Computed values

Within B2GP-PLYP-D3(BJ)//ωB97X-D3(BJ), the gas-phase dissociative ionization e⁻ + As(iPr)3 → As(iPr)2 + iPr⁺ + 2 e⁻ (remark: not checked against measurements) is found to have a thermochemical onset at 0 K of 9.74 eV. Within HSE06 on r2SCAN geometries, an O atom (bonded to 3 Ga and 1 Zn; to 2 Ga and 1 Zn without the defect; 3.95 Å from the defect) at an O vacancy (charge +2; the missing O was bonded to 2 Ga and 1 Zn; nearest metals Ga at 2.0 Å, Ga at 2.3 Å, Zn at 2.5 Å, Ga at 3.1 Å and Ga at 3.4 Å) in amorphous Ga-Zn mixed oxide with a molar Ga-to-Zn ratio of 2:1 (remark: such values missed their lab check; a learned potential made the glass; includes a lasting rearrangement of the glass; the sign means little, as η is near 1) is found to have an electric quadrupole coupling constant C_Q of the O-17 nucleus of 3.42 MHz. The Ca-Zn pair (Ca_Al–Zn_Al) in wurtzite AlN (charge +1, spin 3/2, about Cs symmetry, nucleus: Al with 4 N at 1.85 to 1.95 Å, 1.95 Å from the atom with the most spin, mean of 2 alike) was studied in DFT-HSE06 (remark: a state with opposed spins is lower; the ground state is unsure; the isotropic part lacks core polarization), where its principal ²⁷Al hyperfine coupling of smallest magnitude equals -6.66 MHz, its principal ²⁷Al hyperfine coupling of second-largest magnitude equals -7.56 MHz and its largest-magnitude principal value of the ²⁷Al hyperfine tensor equals -7.56 MHz. Within harmonic transition-state theory on rev-vdW-DF2, the NH3* + F* → NH2* + HF* step on the (0001) surface of Ti5Si3 with mixed Si/Ti termination (remark: this method missed its lab check on barriers; the program warned about an electronic state) is found to have a log10 of the forward reaction rate per site in s⁻¹ at unit coverages and 200 °C of -7.9, a log10 of the forward reaction rate per site in s⁻¹ at unit coverages and 300 °C of -4.1, a log10 of the forward reaction rate per site in s⁻¹ at unit coverages and 400 °C of -1.4 and a common logarithm of the rate constant of the back reaction in s⁻¹ per site, at 300 °C and unit coverages of 9.5. Within DFT-HSE06, an O vacancy with added N near the interface of amorphous ZrO2 on amorphous SiO2 (1.2 Å into the amorphous ZrO2 from interface 1) (remark: one site in one model; the defect moves or rebonds away from this site; includes a wider rearrangement of the stack; an unsure charge correction; this method missed its lab check) is found to have a (+5/+4) charge transition level above the a-ZrO2 VBM of 1.91 eV and a (+4/-1) charge transition level above the a-ZrO2 VBM of 2.44 eV. Within ωB97M-V/C-PCM//B3LYP-D4, the aqueous oxidation of the Si-Ge bond of Si(OH)2-Ge on an edge of a ten-atom cage cut from silicon and capped with H, as on a (100) face, with Si elsewhere (a cluster model of SiGe) by HO2⁻ (3 further explicit waters, etchant at 1 mol/L, multistep oxidation) (remark: this method missed its lab check) is found to have a relative Gibbs energy of the pre-reactive complex (25 °C, separated reactants as zero) of -25.1 kJ/mol, a ΔG of TS1 for Si-O bond formation at 25 °C with respect to the separate reactants of 9.6 kJ/mol, a ΔG of the adduct intermediate with respect to the separate reactants at 25 °C of -27.4 kJ/mol, a Gibbs free energy of TS2 (Ge–O bond formation, Si–Ge and O–O bond cleavage, H transfer) relative to the separated reactants at 25 °C of -7.1 kJ/mol and a G_rel of the product complex (25 °C, reference: infinitely separated reactants) of -460.2 kJ/mol. Within DFT-r2SCAN, VSi2 in P6222 (C40-type structure, tensile axis [10-10], uniaxial stress state) is found to have a transverse strain ε_[-12-10] under an applied tensile strain of 1% of -0.1 %, a transverse strain ε_[-12-10] under an applied tensile strain of 2.5% of -0.3 %, a transverse strain ε_[-12-10] under an applied tensile strain of 5% of -0.6 %, a transverse strain ε_[-12-10] under an applied tensile strain of 7.5% of -0.9 %, a transverse strain ε_[-12-10] under an applied tensile strain of 10% of -1.3 % and a transverse strain ε_[-12-10] under an applied tensile strain of 12.5% of -1.5 %. Within optB88-vdW//rev-vdW-DF2, CHC(ads) → C2(ads) + H(ads) on Al/Cu-terminated η2-CuAl(001) in the b < c < a axis setting (remark: the same calculation in rev-vdW-DF2 missed its lab check) is found to have an energy barrier for the surface reaction from the adsorbed initial state of 0.91 eV. Within DFT-HSE06, a Cu atom occupying a Mg lattice site in MgO in Fm-3m (charge 0, spin 1/2, about D4h symmetry, nucleus: Mg with 6 O at 2.06 to 2.11 Å, 4.22 Å from the atom with the most spin, mean of 4 alike) (remark: the isotropic part lacks core polarization) is found to have an A_iso(²⁵Mg) of -0.43 MHz and a ²⁵Mg axial hyperfine parameter b (A∥ = a + 2b) of -0.12 MHz. a vertically stacked bilayer of PtSSe over HfS2 (PtSSe ordered Se-Pt-S from below) in AbC CbA stacking (stacking listed bottom to top, anions in uppercase, layers strained to a common in-plane lattice constant) was studied in HSE06-D3(BJ) on r2SCAN+rVV10 geometries (remark: not checked against measurements; sensitive to the layer spacing, which this method didn't relax), where its energy referenced to the AbC AcB stacking order equals 123.48 meV per unit cell. One impact of a neutral 5 eV H atom on rearranged form of amorphous Si3N4 with F and NH (incident along the normal, on a line that passes 1.77 Å from H 0.7 Å above the top and 1.30 Å from N at the top, slab at 0 K, depths below the host's highest atom, negative above it) was studied in r2SCAN molecular dynamics (remark: one trajectory, not a mean; a learned potential made the glass), where its projectile depth d(t = 0.3 fs) equals -2.86 angstrom, its projectile depth d(t = 2.3 fs) equals -2.23 angstrom, its projectile depth d(t = 4.4 fs) equals -1.60 angstrom, its projectile depth d(t = 6.4 fs) equals -0.97 angstrom, its projectile depth d(t = 8.7 fs) equals -0.35 angstrom and its projectile depth d(t = 11.4 fs) equals 0.24 angstrom. Within r2SCAN molecular dynamics, one impact of a neutral 25 eV Ar atom on WS2 in the monolayer limit (0° incidence, targeted 0.1 Å from the highest W, straight-line path 1.77 Å from one top-layer S atom and 1.80 Å from another, 0 K slab, z positive into the surface from the host's highest atom) (remark: one trajectory, not a mean) is found to have a projectile kinetic energy E_k at time 1.2 fs of 25.02 eV, a projectile kinetic energy E_k at time 7.1 fs of 24.84 eV, a projectile kinetic energy E_k at time 13.1 fs of 23.63 eV, a projectile kinetic energy E_k at time 19.4 fs of 18.86 eV, a projectile kinetic energy E_k at time 27.1 fs of 9.03 eV and a projectile kinetic energy E_k at time 38.6 fs of 0.24 eV.